First-principles data

the aqueous cleavage of the Mo-O bond of MoO2(OH)-OMoO2OH (a cluster model of MoO3) by acid hydrolysis with H3O⁺ (3 further explicit waters, etchant at 1 mol/L, hydrolysis) was studied in PBE0-D3(BJ)/SMD//B3LYP-D4 (remark: this method missed its lab check; the metal has fewer neighbors than in many solids, so may react far more easily than its film; the metal may hold too few waters; ωB97M-V's barriers on metals are below measured ones; forms with a further bridge, which can be much lower, were left out), where its Gibbs free energy of activation ΔG‡ at 25 °C for the greatest climb from the reactants or any previously reached minimum equals 66.7 kJ mol⁻¹ and its per-bond log10 TST rate (rate in s⁻¹) for 1 M etchant at T = 25 °C equals 1.1.

Within RPBE//rev-vdW-DF2, the decomposition of adsorbed Al(C2H5)3 to adsorbed Al(C2H5)2 and C2H5 over Al/Ir-terminated IrAl(110) with 15.6 preadsorbed iridium atoms per square nanometer (1.02 nm² of surface per periodic cell) (remark: a bond is so stretched that an adsorbate may be little more than its pieces; an adsorbed state may be short-lived; it may split as it lands; no saddle, as the path falls straight to the products) is found to have a top of the proposed energy profile, referenced to the adsorbed reactant of 0.04 eV.

The recoil ejection of O from the surface of fluorinated rutile SnO2(110), with 4.7 terminal F and 4.7 bridging F per nm² (momentum imparted along the outward normal to O lying 2.02 Å below the uppermost atom and held to the surface by 3 O-Sn bonds, 1.29 nm² surface cell at 0 K) was studied in r²SCAN molecular dynamics (remark: not checked against measurements), where its estimated outward kinetic energy of the ejected O atom after a recoil of 9.171 eV equals 0.71 eV and its estimated outward kinetic energy of the ejected O atom after a recoil of 10.36 eV equals 2.26 eV.

N_O–V_In in ZnGaInO4 (space group P2/m) (Ga and Zn ordered in rows, charge +1, spin 1/2, on the In site with 6 O at a mean 2.19 Å and the O site with 1 Ga and 3 In at a mean 2.15 Å, about C1 symmetry, nucleus: In with 6 O at 2.08 to 2.44 Å, 3.32 Å from the atom with the most spin) was studied in r²SCAN on HSE06 geometries, where its indium-115 quadrupole coupling constant eQV_zz/h equals 255 MHz and its spin density integrated over the atom's Voronoi cell equals 0.011 electrons.

the gas-phase dissociative electron attachment e⁻ + MoCpF2 → MoF2⁻ + Cp was studied in CCSD(T)//ωB97X-D3(BJ) (remark: not checked against measurements; a ground state's spin is unsure), where its 0 K thermochemical limit for the reaction equals 2.24 eV.

Within ωB97M-V//ωB97X-D3(BJ), the gas-phase reaction HfCl4 + Si(OSiH3)3 → HfCl3 + SiCl(OSiH3)3 (second reactant: a molecular model of an E′ centre, which is a threefold Si with an unpaired electron; surface modeled: silica) (remark: not checked against measurements; strong spin-orbit coupling is left out) is found to have a ΔG of reaction at 100 °C and 1 bar of -10.4 kJ mol⁻¹, a ΔG of reaction at 200 °C and 1 bar of -10.1 kJ mol⁻¹, a ΔG of reaction at 300 °C and 1 bar of -9.7 kJ mol⁻¹ and a ΔG of reaction at 400 °C and 1 bar of -9.3 kJ mol⁻¹.

Within r²SCAN, an In atom (neighbours O at 2.15, 2.18, 2.20, 2.21, 2.38 and 2.40 Å; nearest metal Ga at 3.11 Å; 4.97 Å from the defect) at an O vacancy with one H 2.6 Å away (charge 0; as H on metal; the missing O was bonded to 2 In and 1 Ga; the metals nearest to the vacant site are Ga at 1.9 Å, In at 2.3 Å, In at 2.3 Å, Ga at 3.0 Å and In at 3.4 Å) in indium gallium oxide (amorphous, 3 In per 1 Ga) (remark: a learned potential made the glass; this form is never the stable one in HSE06) is found to have a s contribution to the local spin moment in the PAW sphere of 0.001 electrons, a p-projected spin density integrated over the atomic PAW sphere of 0.000 electrons and a local d spin magnetization in the PAW sphere of 0.000 electrons.

Pd_In in Al3InAs4 (space group P-43m) (alloy with an ordered atomic arrangement) was studied in G₀W₀@r²SCAN + r²SCAN relaxation energies (remark: less sure for a partly filled d or f shell; a charge may not be stable; a doubtful quasiparticle; not converged with the cell's size; not checked against measurements), where its ε(2+/+) − Ev equals 0.14 eV.

Within r²SCAN, an O atom (bonded to 1 Ga and 2 Zn; 3.30 Å from the defect) at interstitial H (charge -1; as a hydroxyl; nearest metals Zn at 2.3 Å, Zn at 2.7 Å, Zn at 2.7 Å, Ga at 2.8 Å and In at 2.8 Å) in amorphous phase of In-Ga-Zn-O with 1:1:4 cation stoichiometry (remark: not checked against measurements; a learned potential made the glass; metals trap two of the electrons, and in HSE06 such forms are almost never as stable as charge +1; includes a lasting rearrangement of the glass; without the cell's charged background, about 0.2 eV higher per unit of positive charge; with the core hole its sign may differ) is found to have an initial-state chemical shift of the O 1s binding energy from its mean in the defect-free film of -0.10 eV and an O 1s binding energy shift without final-state effects, relative to the same atom in the absence of the defect of -0.09 eV.

Within ωB97X-D3(BJ), gaseous Ir(CH3N(CH3)NH)(CO)3 is found to have an electric dipole moment of 1.92 D.

Ge_Si–Mg_Si in 4H-SiC (space group P6_3mc) (at the h site of Si and the k site of Si, spin moment 2 μB in charge state 0 and 1 μB in charge state -1) was studied in HSE (remark: the pair isn't bound at some charges; such values missed their lab check), where its emission linewidth at 0 K for electron capture by the 0 charge state equals 0.34 eV.

the gas-phase ion-pair formation e⁻ + CoCp(C2Me2)(CO) → Co(C2Me2)(CO)⁺ + Cp⁻ + e⁻ (C2Me2: 2-butyne) was studied in PBE0-D3(BJ)//ωB97X-D3(BJ) (remark: not checked against measurements), where its 0 K thermochemical limit for the reaction equals 7.24 eV.

Hf at the Σ13 (431)[-111] symmetric tilt grain boundary in bcc Mo (most stable site, one solute atom per 1.01 nm²) was studied in r²SCAN, where its distance from the Hf solute to the nearest Mo atom equals 2.78 angstrom, its net atomic charge of the Hf solute (Bader) equals 1.31 e and its atomic volume of the Hf solute (Voronoi) equals 18.8 Å³.

[Cu(NH3)2(H2O)4]3+ (solvent: water) (octahedral coordination, spin triplet) was studied in ωB97M-V/SMD//B3LYP-D4 with no outer waters, where its HOMO energy level (E_HOMO) equals -12.072 eV, its LUMO energy (may be a diffuse state) equals -3.550 eV, its continuum solvation free energy ΔG_solv equals -1961.3 kJ mol⁻¹ and its μ about the COM equals 6.17 D.

Ga vacancy point defect near the junction of GaN(0001) and Al0.5Ga0.5N lattice-coherent with it in the plane (1.0 Å inside Al0.5Ga0.5N, measured from interface 2 with the N-polar (000-1) face of GaN, bonded to 4 N) was studied in HSE (remark: one site in one model; one charge is only metastable; the defect moves or rebonds away from this site; this method missed its lab check), where its ε(+4/+3) − E_VBM, GaN equals -0.04 eV, its trap level (+4/+3) below EC of GaN equals 3.25 eV, its ε(+4/+3) − E_VBM, Al0.5Ga0.5N equals 0.32 eV and its trap level (+4/+3) below EC of Al0.5Ga0.5N equals 3.82 eV.

A surface Al atom (bonded to 4 O and F, and to O of the adsorbate; 1.9 Å below the adsorbate-free surface's top heavy atom) beside intact adsorbed CO2 on amorphous Al2O3 with 7.2 F per nm² (coverage 0.90 per nm²) was studied in HSE06 ΔSCF on r²SCAN+rVV10 geometries (remark: its lab check passed, but had no case like this; one small patch, and a learned potential made the glass; the surface is metastable, as it has a lower form), where its ΔBE(Al 2p3/2) vs. the substrate peak equals 0.94 eV.

P on Si's site with added H near the interface of nitrided SiO2 on the polar faces of 4H-SiC (d = 5.8 Å into 4H-SiC, interface 1, 4H-SiC (0001) (Si face)/nitrided SiO2) was studied in HSE (remark: one site in one model; not checked against measurements), where its dissociation energy to interstitial H 4.9 Å inside the 4H-SiC, Fermi level at the middle of the 4H-SiC band gap equals 0.05 eV and its ΔEb (positive if bound) with respect to H_i 4.9 Å deep in the 4H-SiC, EF = E_CBM(4H-SiC) equals 0.48 eV.

Within HSE06 on r²SCAN geometries, an O atom (bonded to 4 In; 2.87 Å from the defect) at an O vacancy (charge 0; the missing O was bonded to 2 In, 1 Ga and 1 Zn; nearest metals Zn at 1.7 Å, In at 2.1 Å, In at 2.1 Å, Ga at 2.5 Å and In at 3.3 Å) in amorphous phase of In-Ga-Zn-O with 1:2:1 cation stoichiometry (remark: such values missed their lab check; a learned potential made the glass) is found to have a C_Q(¹⁷O) of -2.48 MHz.

Within r²SCAN+rVV10, single Ga atom on freestanding 1H-WS2 monolayer with two adjacent S vacancies in the top S layer (TS for passing through the sheet) is found to have a deformation energy of the sheet of 5.78 eV.

NbN (space group Fm-3m) (under [221] uniaxial tensile stress) was studied in r²SCAN (remark: in r2SCAN the structure is unstable, or nearly so, even before it's strained), where its dilatation at 8.8% applied strain in tension equals 1.6 % and its dilatation at 10% applied strain in tension equals 1.3 %.

Within r²SCAN on HSE06 geometries, Si_Hf–V_O in ferroelectric orthorhombic HfO2 (charge +1, spin 1/2, on the O site with 4 Hf at a mean 2.18 Å, about C1 symmetry, nucleus: O with 4 Hf at 2.12 to 2.23 Å, 2.21 Å from the atom with the most spin) (remark: the electron may be partly the host's own) is found to have an e²qQ/h for ¹⁷O of -1.36 MHz and a spin density integrated over the atom's Voronoi cell of 0.059 electrons.

Within optB88-vdW//rev-vdW-DF2, HN(CH3)2_ad → N(CH3)2_ad + H_ad on the (010) facet of ScSi terminated by both Sc and Si (axis lengths c < a < b) (remark: the same calculation in rev-vdW-DF2 missed its lab check) is found to have a forward barrier Ea,fwd, referenced to the adsorbed reactant of 0.95 eV and an apparent activation barrier, referenced to the gas-phase reactant of -0.30 eV.

Within r²SCAN+rVV10 with HSE06 band edges, Y_Al in Al2SbAs (space group P-4m2) (ordered alloy, under the most favorable growth conditions for the defect, Δμ_Y = -2.46 eV and Δμ_Al = 0 eV relative to the elemental phases) (remark: the defect may not keep this charge in a larger cell; not checked against measurements) is found to have an energy of formation for net charge +1 with the electron chemical potential at the VBM of 2.41 eV and an energy of formation for net charge -1 with the electron chemical potential at the VBM of 3.83 eV.

The band of the Hf-O stretch of O bonded to Hf and Si (mixed with the motion of the slab's own bonds; one mode per cell) at the reacting site after the step O-H* + Hf(NMe2)4 → O-Hf(NMe2)3* + HNMe2 on Si0.5Ge0.5(100) surface with OH on the dimer Si and H on the dimer Ge, in a zigzag pattern along each row (cell covering 1.2 square nanometres) was studied in r²SCAN+rVV10 (remark: one random arrangement of the alloy; the product may have lower forms), where its harmonic frequency equals 453 cm^-1 and its harmonic wavenumber with deuterium substituted for hydrogen equals 452 cm^-1.